A neutral Ca-on-Mg antisite in CaMgHf2P4 [P4/mmm] (64-atom cell) was studied in r2SCAN+D3(BJ) (remark: doubtful), where its density of states within about 0.4 eV of the Fermi level equals 0.231 states/eV per atom.
Within PBE, Ni incorporated on the Rh sublattice in Li4RhH4 [I4/m, No. 87] (sublattice concentration 1/4) is found to have a density of states within about 0.4 eV of the Fermi level of 0.142 states/eV per atom.
Ti3TaAl8 [Imm2, No. 44] was studied in rev-vdW-DF2, where its density of states within about 0.4 eV of the Fermi level equals 0.458 states/eV per atom.
Within PBE, OsFe2NiB4 [Pm] is found to have a density of states within about 0.4 eV of the Fermi level of 0.586 states/eV per atom, a spin polarisation near the Fermi level of -38.57 %, a largest spin moment on one atom of 1.444 μB and an energy of mixing from OsFe3B4 and OsNi3B4 in the Pm structure of -13.38 meV/atom.
Within revTPSS, Sn incorporated on the Ga sublattice in gallium antimonide (GaSb) [I-4m2, No. 119] (25% Sn doping) is found to have a density of states within about 0.4 eV of the Fermi level of 0.414 states/eV per atom.
P incorporated on the Se sublattice (site 3 of 4) in NbW2MoSe8 [P-6m2, No. 187] (sublattice concentration 1/24) was studied in PBE+D3(BJ) (remark: doubtful), where its density of states within about 0.4 eV of the Fermi level equals 0.295 states/eV per atom.
Within r2SCAN+rVV10, Ga substituting for Si (site 4 of 5) in TaSi5C6 [P3m1] (1 in 20) is found to have a density of states within about 0.4 eV of the Fermi level of 0.161 states/eV per atom.
A neutral N vacancy (next to 2 Nb and 4 Ti) in TiNbCN [I-4m2] (32-atom cell) was studied in PBEsol, where its density of states within about 0.4 eV of the Fermi level equals 0.357 states/eV per atom.
Within PBEsol, Cu [Fm-3m] is found to have a density of states within about 0.4 eV of the Fermi level of 0.330 states/eV per atom.
Si6CGe5 [Cm, No. 8] was studied in r2SCAN, where its density of states within about 0.4 eV of the Fermi level equals 0.071 states/eV per atom.
C incorporated on the B sublattice (site 2 of 2) in TaZnB4 [Pmmm, No. 47] (12.5% C doping) was studied in PBEsol, where its density of states within about 0.4 eV of the Fermi level equals 0.200 states/eV per atom.
Within LDA, HfV2H4 [I41/a, No. 88] is found to have a density of states within about 0.4 eV of the Fermi level of 0.495 states/eV per atom.
Within PBE+D3(BJ), Sc incorporated on the Ti sublattice in 1T-titanium diselenide (-3.6% (0001) epitaxial strain, dopant fraction 1/9) is found to have a density of states within about 0.4 eV of the Fermi level of 0.336 states/eV per atom.
A neutral missing Sb atom in Ge2SbGaTe5 [P3m1, No. 156] (36-atom supercell) was studied in rev-vdW-DF2 (remark: doubtful), where its density of states within about 0.4 eV of the Fermi level equals 0.421 states/eV per atom.
Cl incorporated on the Se sublattice in PtSeTe [P3m1, No. 156] (sublattice concentration 1/9) was studied in r2SCAN+rVV10, where its density of states within about 0.4 eV of the Fermi level equals 0.320 states/eV per atom.
Within r2SCAN, a neutral missing Al atom (next to 8 Al, 3 Nb and 1 Ta) in TaNbAl6 [C2/m, No. 12] (24-atom supercell) is found to have a density of states within about 0.4 eV of the Fermi level of 0.365 states/eV per atom.
Pb incorporated on the Bi sublattice in Mg4GaBi [R-3m, No. 166] (25% Pb doping) was studied in PBEsol, where its density of states within about 0.4 eV of the Fermi level equals 0.193 states/eV per atom.
Sb incorporated on the Se sublattice (next to 3 Sn) in NbSn2S4Se2 [P3m1, No. 156] (sublattice concentration 1/8) was studied in PBE+D3(BJ), where its density of states within about 0.4 eV of the Fermi level equals 0.325 states/eV per atom.
Within PBE, a neutral W vacancy (next to 2 Ge and 8 Si) in W3Ge2Si4 [Fmm2] (27-atom cell) is found to have a density of states within about 0.4 eV of the Fermi level of 0.188 states/eV per atom.
Within rVV10, Se incorporated on the Br sublattice (next to 1 Cr and 2 Cu) in CuCrBr4 [P2/m, No. 10] (sublattice concentration 1/16) is found to have a density of states within about 0.4 eV of the Fermi level of 0.478 states/eV per atom, a spin polarisation near the Fermi level of 63.61 %, a net spin moment of the cell of 11 μB and a largest spin moment on one atom of 2.868 μB.
Within PBEsol, a neutral H interstitial in ThGeSe [I4/mmm, No. 139] (30-atom supercell) is found to have a density of states within about 0.4 eV of the Fermi level of 0.221 states/eV per atom.
Within PBEsol, MgCu2 [I41/amd, No. 141] is found to have a density of states within about 0.4 eV of the Fermi level of 0.390 states/eV per atom.
Within PBE+D3(BJ), N incorporated on the C sublattice in Si3C2Ge [Imm2, No. 44] (25% N doping) is found to have a density of states within about 0.4 eV of the Fermi level of 0.154 states/eV per atom.
B incorporated on the C sublattice in Hf3ZrCN3 [R3m, No. 160] (sublattice concentration 1/4) was studied in PBEsol, where its density of states within about 0.4 eV of the Fermi level equals 0.270 states/eV per atom.